## Ta2WCo9 [P4/mmm], neutral W vacancy, 48-atom cell
GAM results
density of states N(E) averaged over approximately E$_{F}$ ± 0.4 eV: 1.351 states/eV per atom

## As$_{4}$Ca$_{2}$MnNi$_{3}$ [C222], Zr dopant on a Ca site (ZrCa), 1 out of 6
DFT-PBEsol results
density of states N(E) averaged over approximately E$_{F}$ ± 0.4 eV: 0.511 states/eV per atom
spin polarization P close to the Fermi level: -5.38 %
total magnetization of the cell: 9.644 μB
maximum atom-resolved spin moment: 3.170 μB